Simulation summary

When InBAl2Sb4 (Pm) is calculated with PET-OMat-S+D3(BJ) (machine-learned potential), the bulk modulus K is 57 GPa.
When W3CrC2N2 (Fmm2) is calculated with SevenNet-0 (machine-learned potential), the bulk modulus K is 314 GPa.
When W5Ge3Si7 (Fmm2) is calculated with MACE-MPA-0 (machine-learned potential), the bulk modulus K is 260 GPa.
When Rb4TiSe4 (P-43m) is calculated with DFT (PBEsol), the bulk modulus K is 15 GPa.